Computed values

formula, system, theory, remark, "N 1s core ionization energy (relative to the vacuum level of the surface with no adsorbate, calibrated using one experimental peak) [eV]"
"dried amorphous SiO2, with strained, exposed Si and 1.4 free OH per nm²", "N atom (bonded to H, C and N) of intact adsorbed 1,2,4-triazole, coverage 0.69 per nm²", HSE06 ΔSCF on r2SCAN+rVV10 geometries, "its lab check passed, but had no case like this; one small patch, and a learned potential made the glass; the surface is metastable, as it has a lower form; less sure, as electrons probably drifted into a level that the hole pulls down", 409.21